ωB97M-V//ωB97X-D3(BJ) run on process RhBr(CO)(g) + e⁻ → Rh(CO)(g) + Br⁺(g) + 2e⁻ (remark: not checked against measurements) finished: 0 K thermochemical threshold energy = 14.40 eV
PBE0-D3(BJ)//ωB97X-D3(BJ) run on gas-phase dissociative ionization e⁻ + TiF4(NHMe2) → TiF4 + HNMe2⁺ + 2 e⁻ (remark: not checked against measurements) finished: 0 K thermochemical threshold energy = 8.95 eV
r²SCAN-D4//ωB97X-D3(BJ) run on gas-phase dissociative ionization e⁻ + GeCl3(NHMe) → GeCl2(NHMe)⁺ + Cl + 2 e⁻ (remark: not checked against measurements) finished: 0 K thermochemical threshold energy = 11.31 eV
B2GP-PLYP-D3(BJ)//ωB97X-D3(BJ) run on reaction MoO2S(g) + e⁻ → MoO2(g) + S⁻(g) (remark: not checked against measurements) finished: 0 K thermochemical threshold energy = 2.47 eV
B2GP-PLYP-D3(BJ)//ωB97X-D3(BJ) run on gas-phase dissociative ionization e⁻ + TeH(SMe) → TeH⁺ + SMe + 2 e⁻ (remark: not checked against measurements) finished: 0 K thermochemical threshold energy = 11.00 eV
B2GP-PLYP-D3(BJ)//ωB97X-D3(BJ) run on gas-phase dissociative electron attachment e⁻ + i-C3F7CN → (CF3)2CCN⁻ + F, parent molecule: heptafluoroisobutyronitrile (remark: not checked against measurements) finished: 0 K thermochemical threshold energy = 0.46 eV
r²SCAN-D4//ωB97X-D3(BJ) run on gas-phase dissociative electron attachment e⁻ + SiH2(SiMe3) → SiH(SiMe3)⁻ + H (remark: not checked against measurements) finished: 0 K thermochemical threshold energy = 1.66 eV
B2GP-PLYP-D3(BJ)//ωB97X-D3(BJ) run on the gas-phase ion-pair formation e⁻ + GeH2Cl → GeH2⁺ (as loosely held pieces) + Cl⁻ + e⁻ (remark: not checked against measurements) finished: 0 K thermochemical threshold energy = 8.26 eV